At the DFT-PBEsol level, wurtzite Al0.67Sc0.33N with 2.08% Mg and 2.08% Si on the cation sublattice (zero pressure, one Al30Sc16SiMgN48 SQS) shows a longitudinal acoustic velocity along c (open circuit) of 8.47 km s⁻¹. According to DFT (LDA), wurtzite ZnO with Ga on 12.5% of the cation sites and compensating vacancies on 6.25% of the cation sites (stress-free, one quasi-random Zn39Ga6O48 cell) (remark: not checked against measurements) has a longitudinal acoustic velocity along c (open circuit) of 6.03 km s⁻¹. According to DFT (LDA), In-substituted wurtzite ZnO (cation-site fraction 8.33%) with compensating cation vacancies (cation-site fraction 4.17%) (zero pressure, one Zn42In4O48 SQS) (remark: not checked against measurements) has a longitudinal acoustic velocity along c (open circuit) of 5.81 km s⁻¹. According to DFT-r2SCAN, wurtzite AlN co-doped with 25% Mg and 25% Hf on the cation sublattice, with the dopants filling adjacent basal planes one after another (variable-cell relaxation to zero stress, Al24Mg12Hf12N48 supercell) has a longitudinal acoustic velocity along c (open circuit) of 7.04 km s⁻¹. At the DFT-r2SCAN level, Zr-substituted wurtzite ZnO (cation-site fraction 4.17%) with compensating cation vacancies (cation-site fraction 4.17%) (zero pressure, one Zn44Zr2O48 SQS) (remark: not checked against measurements) shows a longitudinal acoustic velocity along c (open circuit) of 5.58 km s⁻¹.